Crystal, Case, Method, Remark, Result
amorphous O0.7143Ta0.2857, Se_O defect, HSE06, this method missed its lab check; a learned potential made the glass, standard deviation over sites of the vertical level above valence band (charge +1 to +2) 0.64 eV; standard deviation over sites of the vertical level above valence band (charge +1 to 0) 0.51 eV; standard deviation over sites of the vertical level above valence band (charge 0 to +1) 0.26 eV; standard deviation over sites of the vertical level above valence band (charge -1 to 0) 0.30 eV
amorphous O0.6667Hf0.3333, N_i defect, HSE06, this method missed its lab check; a learned potential made the glass, standard deviation over sites of the vertical level above valence band (charge 0 to +1) 0.59 eV; standard deviation over sites of the vertical level above valence band (charge 0 to -1) 0.32 eV; standard deviation over sites of the vertical level above valence band (charge -1 to 0) 0.31 eV; standard deviation over sites of the vertical level above valence band (charge -2 to -1) 0.35 eV; standard deviation over sites of the vertical level above valence band (charge -2 to -3) 0.29 eV; standard deviation over sites of the vertical level above valence band (charge -3 to -2) 0.28 eV